Computed values

Formula, Symmetry, Case, Functional, Remark, Result
Ge(111) with a monolayer of H in on-top sites (one per top-layer Ge), -, "recoil ejection of GeH from the surface, kick along the outward normal to the group GeH as a whole, which has 3 Ge-Ge bonds to the surface and whose Ge lies 1.55 Å below the highest atom, 1.25 nm² cell at 0 K", r2SCAN, -, mean length of its Ge-Ge bonds to the surface (before the kick) 2.44 Å; Ge-H bond length within the group (before the kick) 1.55 Å; total QTAIM charge of the group prior to recoil 0.00 e
diamond cubic Si, Fd-3m, "Sb on Si's site next to interstitial Cl, net spin 1 μB at charge +1 and 0 μB at charge 0, in a metastable form at charge +1", HISS, it has rearranged away from the named sites; one charge is never the lowest (negative U); the pair isn't bound at some charges; such values missed their lab check, energy released on relaxing charge state +1 from the equilibrium geometry of charge state 0 to its own 0.18 eV; energy released on relaxing charge state 0 from the equilibrium geometry of charge state +1 to its own 0.19 eV
the gas-phase ion-pair formation e⁻ + HfI → Hf⁺ + I⁻ + e⁻, -, -, CCSD(T)//ωB97X-D3(BJ), not checked against measurements; an atom's spin-orbit lowering may be too small, thermochemical threshold Eth(0 K) 6.95 eV
H interstitial in amorphous In-Ga-Zn-O (In:Ga:Zn = 2:1:3), -, mean over sites, r2SCAN, a learned potential made the glass; not checked against measurements; the RPA puts such levels lower in energy, charge transition level ε(+1/-1) below the CBM with the -1 state restricted to the hydride -1.14 eV
the gas-phase reaction SiCl3(CH2CH2CH3) + cyclo[NHSiH2NHSiH2] → SiCl2(CH2CH2CH3)(NHSiH2NHSiH2Cl), -, second reactant: a molecular model of a silazane ring of two Si; surface modeled: silicon nitride, ωB97M-V//ωB97X-D3(BJ), not checked against measurements; a structure keeps a stray imaginary mode, enthalpy change from reactants to products at 298 K -122.7 kJ/mol; molar Gibbs energy change on reaction at 100 °C and a pressure of 1 bar -62.3 kJ/mol; molar Gibbs energy change on reaction at 200 °C and a pressure of 1 bar -44.7 kJ/mol; molar Gibbs energy change on reaction at 300 °C and a pressure of 1 bar -26.9 kJ/mol; molar Gibbs energy change on reaction at 400 °C and a pressure of 1 bar -9.1 kJ/mol
gaseous VS2, -, name: vanadium disulfide, ωB97M-V without VV10//ωB97X-D3(BJ), not checked against measurements, mean static electronic polarisability 12.5 Å3
Ir, Fm-3m, interstitial Cl atom (Cl_i), r2SCAN, not checked against measurements; may not be converged with the cell's size, ΔEf relative to the most stable Cl site 3.75 eV
amorphous In-Ga-Zn oxide (In:Ga:Zn = 1:1:4), -, "Ga atom (bonded to 4 O; 3.83 Å from the defect) at an O vacancy holding one H (charge -1; as H on metal; the missing O was bonded to 4 Zn; nearest metals Zn at 1.5 Å, Zn at 1.7 Å, In at 2.1 Å, Zn at 2.7 Å and Zn at 3.3 Å)", r2SCAN, "not checked against measurements; a learned potential made the glass; it may ionize in a larger cell; metals trap two of the electrons, and in HSE06 such forms are almost never as stable as charge +1; without the cell's charged background, about 0.2 eV higher per unit of positive charge; with the core hole its sign may differ", Ga 1s XPS binding energy shift (initial-state approximation) referenced to the mean of all Ga sites in the defect-free film -0.06 eV; change in the atom's initial-state Ga 1s binding energy on introducing the defect 0.06 eV
NbI5* + SiI3* → NbI4* + SiI4* step on the (10-12) surface of NbSi2 with Si termination, -, -, harmonic transition-state theory on rev-vdW-DF2, "this method missed its lab check on barriers; close to its periodic image, so may depend on the cell's size; further bonds break past the saddle", "lg(kf/s⁻¹) at 200 °C, site-normalised, unit coverages 6.2; lg(kf/s⁻¹) at 300 °C, site-normalised, unit coverages 7.4; lg(kf/s⁻¹) at 400 °C, site-normalised, unit coverages 8.2"
wurtzite Al0.75Sc0.25N with 8.33% Hf on the cation sublattice and 8.33% C on the anion sublattice, -, "stress-free, one quasi-random Al32Sc12Hf4C4N44 cell, uniform polarization reversal through the layered hexagonal structure", LDA, not checked against measurements, "polarization reversal barrier 59.4 meV per formula unit; reaction energy of polarization switching, E_final − E_initial, without dopant rearrangement 17.9 meV per formula unit; spontaneous polarisation along c, taken as half the switched charge 99.9 μC cm⁻²"
"two-step thermal ALD of Ru on Ru(0001), with a RuF5 dose followed by a 1,3-cyclohexadiene dose", -, "doses: 10 Pa for 2 s then 100 Pa for 10 s, with 5 s purges, chd: 1,3-cyclohexadiene", a mean-field microkinetic model on r2SCAN+rVV10//rev-vdW-DF2 (worse than guessing on published processes), "this model missed its lab check; no growth of Ru, with solid C favoured; that may be false, as this functional puts deposition too far uphill", net growth per cycle (GPC) of Ru at 200 °C 0.00 atoms/nm²
O diffusion along the Σ11 (113)[1-10] symmetric tilt grain boundary in fcc Rh, -, -, PBEsol, the same calculation in r2SCAN missed its lab check, "relative energy of substitutional O, referenced to the most stable O state there 0.49 eV; relative energy of interstitial O, referenced to the most stable O state there 0.00 eV"